Simulation summary

Q: What does Boltzmann equation in r2SCAN+U, with In's mass set to 204.4 give for rhombohedral YNi4In3O14 (space group R-3m, no. 166) (temperature: 300, mass of: In, mass: 204.4)?
A: The off-diagonal fraction of the phonon thermal conductivity at room temperature in an r2SCAN+U BTE calculation with the mass of one atomic species changed is 14.41 %, the τ_4ph⁻¹/τ_tot⁻¹ of heat-carrying modes (300 K, BTE, r²SCAN+U, modified mass for one element) is 18.4 %, the mean free path Λ50 at which the normalised cumulative κ_lat reaches 0.5 (r²SCAN+U BTE, one element's mass modified, T = 300 K) is 10.4 nm, the a-axis lattice thermal conductivity at room temperature (BTE, r2SCAN+U, atomic mass of one element modified) is 3.79 W m⁻¹ K⁻¹, the lattice thermal conductivity along the b axis at room temperature (BTE, r2SCAN+U) with the atomic mass of one element modified is 3.79 W m⁻¹ K⁻¹ and the lattice thermal conductivity along the c axis at room temperature (BTE, r2SCAN+U, one element's mass altered) is 4.57 W m⁻¹ K⁻¹.

Q: What does Boltzmann equation in r2SCAN+U, with Li's mass set to 65 give for cubic LiCo4AlO8 (space group F-43m, no. 216) (temperature: 300, mass of: Li, mass: 65.0)?
A: The off-diagonal fraction of the phonon thermal conductivity at room temperature in an r2SCAN+U BTE calculation with the mass of one atomic species changed is 0.79 %, the τ_4ph⁻¹/τ_tot⁻¹ of heat-carrying modes (300 K, BTE, r²SCAN+U, modified mass for one element) is 3.3 %, the mean free path Λ50 at which the normalised cumulative κ_lat reaches 0.5 (r²SCAN+U BTE, one element's mass modified, T = 300 K) is 241.5 nm, the a-axis lattice thermal conductivity at room temperature (BTE, r2SCAN+U, atomic mass of one element modified) is 43.54 W m⁻¹ K⁻¹, the lattice thermal conductivity along the b axis at room temperature (BTE, r2SCAN+U) with the atomic mass of one element modified is 43.54 W m⁻¹ K⁻¹ and the lattice thermal conductivity along the c axis at room temperature (BTE, r2SCAN+U, one element's mass altered) is 43.54 W m⁻¹ K⁻¹.

Task: estimate the Boltzmann equation in r2SCAN+U, with Au's mass set to 107.9 result for hexagonal CuCo2AuO4 (space group P-6m2, no. 187) (temperature: 300, mass of: Au, mass: 107.9).
Answer: off-diagonal fraction of the phonon thermal conductivity at room temperature in an r2SCAN+U BTE calculation with the mass of one atomic species changed 0.18 %, τ_4ph⁻¹/τ_tot⁻¹ of heat-carrying modes (300 K, BTE, r²SCAN+U, modified mass for one element) 7.3 %, mean free path Λ50 at which the normalised cumulative κ_lat reaches 0.5 (r²SCAN+U BTE, one element's mass modified, T = 300 K) 84.4 nm, a-axis lattice thermal conductivity at room temperature (BTE, r2SCAN+U, atomic mass of one element modified) 88.00 W m⁻¹ K⁻¹, lattice thermal conductivity along the b axis at room temperature (BTE, r2SCAN+U) with the atomic mass of one element modified 88.00 W m⁻¹ K⁻¹ and lattice thermal conductivity along the c axis at room temperature (BTE, r2SCAN+U, one element's mass altered) 53.63 W m⁻¹ K⁻¹

Q: What does Boltzmann equation in r2SCAN+U, with Ba's mass set to 40 give for orthorhombic BaCu2O4 (space group Fmmm, no. 69) (temperature: 300, mass of: Ba, mass: 40.0)?
A: The off-diagonal fraction of the phonon thermal conductivity at room temperature in an r2SCAN+U BTE calculation with the mass of one atomic species changed is 2.16 %, the τ_4ph⁻¹/τ_tot⁻¹ of heat-carrying modes (300 K, BTE, r²SCAN+U, modified mass for one element) is 10.1 %, the mean free path Λ50 at which the normalised cumulative κ_lat reaches 0.5 (r²SCAN+U BTE, one element's mass modified, T = 300 K) is 20.3 nm, the a-axis lattice thermal conductivity at room temperature (BTE, r2SCAN+U, atomic mass of one element modified) is 30.76 W m⁻¹ K⁻¹, the lattice thermal conductivity along the b axis at room temperature (BTE, r2SCAN+U) with the atomic mass of one element modified is 4.15 W m⁻¹ K⁻¹ and the lattice thermal conductivity along the c axis at room temperature (BTE, r2SCAN+U, one element's mass altered) is 6.26 W m⁻¹ K⁻¹.

Task: estimate the Boltzmann equation in r2SCAN+U, with Co's mass set to 27 result for delafossite CuCoO2 (temperature: 300, mass of: Co, mass: 27.0).
Answer: off-diagonal fraction of the phonon thermal conductivity at room temperature in an r2SCAN+U BTE calculation with the mass of one atomic species changed 0.10 %, τ_4ph⁻¹/τ_tot⁻¹ of heat-carrying modes (300 K, BTE, r²SCAN+U, modified mass for one element) 12.5 %, mean free path Λ50 at which the normalised cumulative κ_lat reaches 0.5 (r²SCAN+U BTE, one element's mass modified, T = 300 K) 122.4 nm, a-axis lattice thermal conductivity at room temperature (BTE, r2SCAN+U, atomic mass of one element modified) 121.88 W m⁻¹ K⁻¹, lattice thermal conductivity along the b axis at room temperature (BTE, r2SCAN+U) with the atomic mass of one element modified 121.88 W m⁻¹ K⁻¹ and lattice thermal conductivity along the c axis at room temperature (BTE, r2SCAN+U, one element's mass altered) 86.55 W m⁻¹ K⁻¹

Task: estimate the Boltzmann equation in r2SCAN+U, with Cu's mass set to 10 result for delafossite copper scandium oxide (space group R-3m, no. 166) (temperature: 300, mass of: Cu, mass: 10.0).
Answer: off-diagonal fraction of the phonon thermal conductivity at room temperature in an r2SCAN+U BTE calculation with the mass of one atomic species changed 0.57 %, τ_4ph⁻¹/τ_tot⁻¹ of heat-carrying modes (300 K, BTE, r²SCAN+U, modified mass for one element) 12.3 %, mean free path Λ50 at which the normalised cumulative κ_lat reaches 0.5 (r²SCAN+U BTE, one element's mass modified, T = 300 K) 120.2 nm, a-axis lattice thermal conductivity at room temperature (BTE, r2SCAN+U, atomic mass of one element modified) 27.67 W m⁻¹ K⁻¹, lattice thermal conductivity along the b axis at room temperature (BTE, r2SCAN+U) with the atomic mass of one element modified 27.67 W m⁻¹ K⁻¹ and lattice thermal conductivity along the c axis at room temperature (BTE, r2SCAN+U, one element's mass altered) 35.15 W m⁻¹ K⁻¹

Q: What does Boltzmann equation in r2SCAN+U, with Cs's mass set to 39.1 give for orthorhombic CsCuO (space group Cmcm, no. 63) (temperature: 300, mass of: Cs, mass: 39.1)?
A: The off-diagonal fraction of the phonon thermal conductivity at room temperature in an r2SCAN+U BTE calculation with the mass of one atomic species changed is 6.90 %, the τ_4ph⁻¹/τ_tot⁻¹ of heat-carrying modes (300 K, BTE, r²SCAN+U, modified mass for one element) is 18.6 %, the mean free path Λ50 at which the normalised cumulative κ_lat reaches 0.5 (r²SCAN+U BTE, one element's mass modified, T = 300 K) is 8.5 nm, the a-axis lattice thermal conductivity at room temperature (BTE, r2SCAN+U, atomic mass of one element modified) is 1.47 W m⁻¹ K⁻¹, the lattice thermal conductivity along the b axis at room temperature (BTE, r2SCAN+U) with the atomic mass of one element modified is 1.19 W m⁻¹ K⁻¹ and the lattice thermal conductivity along the c axis at room temperature (BTE, r2SCAN+U, one element's mass altered) is 3.28 W m⁻¹ K⁻¹.

Q: What does Boltzmann equation in r2SCAN+U, with Ti's mass set to 178.5 give for rhombohedral CsTi2V3O12 (space group R-3c, no. 167) (temperature: 300, mass of: Ti, mass: 178.5)?
A: The off-diagonal fraction of the phonon thermal conductivity at room temperature in an r2SCAN+U BTE calculation with the mass of one atomic species changed is 46.68 %, the τ_4ph⁻¹/τ_tot⁻¹ of heat-carrying modes (300 K, BTE, r²SCAN+U, modified mass for one element) is 24.3 %, the mean free path Λ50 at which the normalised cumulative κ_lat reaches 0.5 (r²SCAN+U BTE, one element's mass modified, T = 300 K) is 3.8 nm, the a-axis lattice thermal conductivity at room temperature (BTE, r2SCAN+U, atomic mass of one element modified) is 1.36 W m⁻¹ K⁻¹, the lattice thermal conductivity along the b axis at room temperature (BTE, r2SCAN+U) with the atomic mass of one element modified is 1.36 W m⁻¹ K⁻¹ and the lattice thermal conductivity along the c axis at room temperature (BTE, r2SCAN+U, one element's mass altered) is 1.48 W m⁻¹ K⁻¹.

Q: What does Boltzmann equation in r2SCAN+U, with Hf's mass set to 47.9 give for trigonal HfW3O8 (space group P3m1, no. 156) (temperature: 300, grain: 50, mass of: Hf, mass: 47.9)?
A: The off-diagonal fraction of the phonon thermal conductivity at room temperature in an r2SCAN+U BTE calculation with the mass of one atomic species changed is 1.05 %, the τ_4ph⁻¹/τ_tot⁻¹ of heat-carrying modes (300 K, BTE, r²SCAN+U, modified mass for one element) is 2.0 %, the mean free path Λ50 at which the normalised cumulative κ_lat reaches 0.5 (r²SCAN+U BTE, one element's mass modified, T = 300 K) is 136.0 nm, the a-axis lattice thermal conductivity at room temperature (BTE, r2SCAN+U, atomic mass of one element modified) is 20.72 W m⁻¹ K⁻¹, the lattice thermal conductivity along the b axis at room temperature (BTE, r2SCAN+U) with the atomic mass of one element modified is 20.72 W m⁻¹ K⁻¹ and the lattice thermal conductivity along the c axis at room temperature (BTE, r2SCAN+U, one element's mass altered) is 13.71 W m⁻¹ K⁻¹.

Task: estimate the Boltzmann equation in r2SCAN+U, with Al's mass set to 58.9 result for delafossite copper aluminum dioxide (space group R-3m, no. 166) (temperature: 300, mass of: Al, mass: 58.9).
Answer: off-diagonal fraction of the phonon thermal conductivity at room temperature in an r2SCAN+U BTE calculation with the mass of one atomic species changed 0.31 %, τ_4ph⁻¹/τ_tot⁻¹ of heat-carrying modes (300 K, BTE, r²SCAN+U, modified mass for one element) 9.9 %, mean free path Λ50 at which the normalised cumulative κ_lat reaches 0.5 (r²SCAN+U BTE, one element's mass modified, T = 300 K) 181.4 nm, a-axis lattice thermal conductivity at room temperature (BTE, r2SCAN+U, atomic mass of one element modified) 41.99 W m⁻¹ K⁻¹, lattice thermal conductivity along the b axis at room temperature (BTE, r2SCAN+U) with the atomic mass of one element modified 41.99 W m⁻¹ K⁻¹ and lattice thermal conductivity along the c axis at room temperature (BTE, r2SCAN+U, one element's mass altered) 68.75 W m⁻¹ K⁻¹

Q: What does Boltzmann equation in r2SCAN+U, with K's mass set to 14 give for KCuO2 (space group Cmcm) (temperature: 300, mass of: K, mass: 14.0)?
A: The off-diagonal fraction of the phonon thermal conductivity at room temperature in an r2SCAN+U BTE calculation with the mass of one atomic species changed is 3.69 %, the τ_4ph⁻¹/τ_tot⁻¹ of heat-carrying modes (300 K, BTE, r²SCAN+U, modified mass for one element) is 16.1 %, the mean free path Λ50 at which the normalised cumulative κ_lat reaches 0.5 (r²SCAN+U BTE, one element's mass modified, T = 300 K) is 14.6 nm, the a-axis lattice thermal conductivity at room temperature (BTE, r2SCAN+U, atomic mass of one element modified) is 2.46 W m⁻¹ K⁻¹, the lattice thermal conductivity along the b axis at room temperature (BTE, r2SCAN+U) with the atomic mass of one element modified is 3.84 W m⁻¹ K⁻¹ and the lattice thermal conductivity along the c axis at room temperature (BTE, r2SCAN+U, one element's mass altered) is 16.47 W m⁻¹ K⁻¹.